We ran PBEsol on the band of the O-H stretch of OH bonded to two Hf and Mo (one mode per cell) at the reacting site before the step O-H* + O-MoO2Cl* → (O)2MoO2* + HCl (earlier: MoO2Cl2 binds at O-H and loses Cl as HCl) on hydroxylated monoclinic HfO2(001) slab carrying 7.6 bridging OH groups per square nanometer (supercell cross-section 1.1 nm²) (remark: not checked against measurements; rough, from few k-points) and found that its integrated IR absorption intensity per cell, summed over both in-plane polarisations is 170 km/mol. When the band of the rock of CH3 bonded to O (4 modes per cell) at the reacting site after the step O-Hf(OMe)3* + H2O → O-Hf(OH)(OMe)2* + MeOH (earlier: Hf(OMe)4 monomer binds at O-H and loses OMe as MeOH) on SiO2(101) (α-cristobalite, 4.9 single silanols/nm²) (supercell cross-section 1.6 nm²) is calculated with PBEsol (remark: not checked against measurements; the product may have lower forms; rough, from few k-points), the integrated IR absorption intensity per cell, summed over both in-plane polarisations is 64 km/mol. We ran r²SCAN+rVV10 on the band of the antisymmetric Ru-C stretch of C bonded to O and Ru (mixed with the skeletal bend at Ru bonded to six C and O; one mode per cell) at the reacting site after the step Ru(chd)(CO)3 → Ru(chd)(CO)2* + CO (chd = 1,3-cyclohexadiene) on hydroxylated α-Al2O3(0001), with 15.3 bridging OH per nm² (1.4 nm² cell) (remark: not checked against measurements; the product may have lower forms) and found that its infrared intensity per cell for polarization perpendicular to the surface is 0.9 km/mol. When the band of the rock of CH3 bonded to C (mixed with the C-C stretch of CH3 bonded to C; one mode per cell) at the reacting site after the step Ru(EtCp)2 → C14H17Ru* + H* (Ru(EtCp)2 dissociates at a C-H bond of an ethyl's CH3) on Ir(111), with a quarter layer of O in fcc hollows (2×2) (supercell cross-section 1.0 nm²) is calculated with rev-vdW-DF2 (remark: not checked against measurements; the product may have lower forms), the infrared intensity per cell for polarization perpendicular to the surface is 0.2 km/mol. We ran r²SCAN+rVV10 on the band of the scissor of AsH2 bonded to Si (one mode per cell) at the reacting site after the step AsH3(g) → AsH2* + H* (at the two atoms of one dimer (bare Si and bare Ge)) on clean Si(001)-2×1 (2.4 nm² cell) (remark: not checked against measurements; the product may have lower forms) and found that its infrared intensity per cell for polarization perpendicular to the surface is 0.5 km/mol. We ran rev-vdW-DF2 on the band of the bend of OH bonded to Ga and Ti (the higher in wavenumber of 2 such; one mode per cell) at the reacting site after the step O-H* + TiCl4 → O-TiCl3* + HCl on a-InGaZnO4 terminated by OH at an areal density of 6.9 nm⁻² (supercell cross-section 1.2 nm²) (remark: not checked against measurements; one small patch, and a learned potential made the glass; the product may have lower forms) and found that its infrared intensity per cell for polarization perpendicular to the surface is 22 km/mol. We ran rev-vdW-DF2 on the band of the rock of CH3 bonded to Si (mixed with the antisymmetric Si-C stretch of CH3 bonded to Si; the 2nd highest in wavenumber of 3 such; 2 modes per cell) at the reacting site after the step SiMe3(NMe2) → SiMe3* + NMe2* on p(2×2)-O on Ru(0001) at a quarter monolayer in hcp hollows (supercell cross-section 1.0 nm²) (remark: not checked against measurements; the product may have lower forms) and found that its infrared intensity per cell for polarization perpendicular to the surface is 0.3 km/mol. We ran PBEsol on the band of the symmetric C-H stretch of CH3 bonded to Si (3 modes per cell) at the reacting site after the step N-H* + SiMe3(NMe2) → N-SiMe3* + HNMe2 on a-Si3N4 surface (4.3 NH2 nm⁻², 4.3 NH nm⁻²) (supercell cross-section 1.2 nm²) (remark: not checked against measurements; one small patch, and a learned potential made the glass; the product may have lower forms; rough, from few k-points) and found that its integrated IR absorption intensity per cell, summed over both in-plane polarisations is 58 km/mol. When the band of the skeletal bend at Mo bonded to Cl and three O (the higher in wavenumber of 2 such; one mode per cell) at the reacting site after the step O-H* + MoO2Cl2 → O-MoO2Cl* + HCl on (2×1)-reconstructed Ge(100) surface with each dimer capped by one OH and one H and all OH on the same side of the row (supercell cross-section 1.3 nm²) is calculated with PBEsol (remark: not checked against measurements; the product may have lower forms; rough, from few k-points), the integrated IR absorption intensity per cell, summed over both in-plane polarisations is 5.7 km/mol. When the band of the antisymmetric deformation of CH3 bonded to N (the higher in wavenumber of 2 such; 2 modes per cell) at the reacting site after the step SiMe3(NMe2) → SiMe3* + NMe2* on bare molybdenum (110) substrate (supercell cross-section 1.1 nm²) is calculated with PBEsol (remark: not checked against measurements; the product may have lower forms), the infrared intensity per cell for polarization perpendicular to the surface is 5.0 km/mol. When the band of the rock of CH3 bonded to N (the 2nd highest in wavenumber of 3 such; 3 modes per cell) at the reacting site after the step O-H* + Hf(NMe2)4 → O-Hf(NMe2)3* + HNMe2 on (10-10) surface of AlN with one OH group bonded to each outermost aluminum and one hydrogen atom to each outermost nitrogen (supercell cross-section 0.9 nm²) is calculated with PBEsol (remark: not checked against measurements; the product may have lower forms; rough, from few k-points), the integrated IR absorption intensity per cell, summed over both in-plane polarisations is 14 km/mol. When the band of the C-H stretch of CH3 bonded to N (the lower in wavenumber of 2 such; one mode per cell) at the reacting site after the step SiMe3(NMe2) → SiMe3* + NMe2* on bare InAs(110) (supercell cross-section 1.6 nm²) is calculated with PBEsol (remark: not checked against measurements; the product may have lower forms; rough, from few k-points), the integrated IR absorption intensity per cell, summed over both in-plane polarisations is 260 km/mol.